Compound, Space group, Functional, Remark, Effective mass of electrons [m0]
FrNa2Ag3Sb2, R-3m, r²SCAN, doubtful: it relaxed to a cell whose proportions differ from the given one's by over 8%, 0.17